DFT results

| crystal | case | method | remark | C_Q(⁷¹Ga) [MHz] | quadrupolar asymmetry parameter ηQ |
|---|---|---|---|---|---|
| amorphous InGaZnO4 generated with a cooling rate of 3 K/ps | Ga atom (neighbours O at 1.81, 1.83 and 1.92 Å; H at 1.65 Å; nearest metal Zn at 3.06 Å; 1.65 Å from the defect) at an O vacancy holding two H (charge +2; as one H on metal and a hydroxyl; the missing O was bonded to 1 In, 1 Ga and 2 Zn; nearest metals Ga at 1.9 Å, Zn at 2.1 Å, Zn at 2.5 Å, In at 2.6 Å and Ga at 3.5 Å) | r2SCAN | such values missed their lab check; a learned potential made the glass; includes a lasting rearrangement of the glass | -14.1 | 0.23 |